Computed values

With r2SCAN+SOC, we obtain for arsenopyrite-type RuAsS (remark: The undoped crystal's own electrons and holes change the coefficient by 10 μV/K or more up to 10¹⁹ per cm³ at 900 K, and the second set's often at heavier doping and lower temperature too. Those values hang on the gap, and on giving electrons and holes the same relaxation time. r2SCAN usually makes a gap too narrow. HSE06 gives these bands a gap of 1.51 eV) an electrical conductivity per relaxation time σ/τ of the undoped material in its most conductive direction at 600 K of 0.00093 ×10¹⁸ per Ω m s, an electrical conductivity per relaxation time σ/τ of the undoped material in its most conductive direction at 900 K of 0.043 ×10¹⁸ per Ω m s, an undoped electrical conductivity over relaxation time along the second principal axis at 600 K of 0.00067 ×10¹⁸ per Ω m s, an undoped electrical conductivity over relaxation time along the second principal axis at 900 K of 0.035 ×10¹⁸ per Ω m s, an undoped conductivity-to-relaxation-time ratio in the third most conductive principal direction at 600 K of 0.00054 ×10¹⁸ per Ω m s and an undoped conductivity-to-relaxation-time ratio in the third most conductive principal direction at 900 K of 0.026 ×10¹⁸ per Ω m s.
With r2SCAN+SOC, we obtain for WSeS (P-3m1) (remark: The undoped crystal's own electrons and holes change the coefficient by 10 μV/K or more up to 10¹⁸ per cm³ at 600 K and up to 10¹⁹ at 900 K, and the second set's often at heavier doping and lower temperature too. Those values hang on the gap, and on giving electrons and holes the same relaxation time. r2SCAN usually makes a gap too narrow. HSE06 gives these bands a gap of 0.96 eV) an intrinsic electrical conductivity divided by the relaxation time at 600 K of 0.0076 ×10¹⁸ per Ω m s and an intrinsic electrical conductivity divided by the relaxation time at 900 K of 0.12 ×10¹⁸ per Ω m s.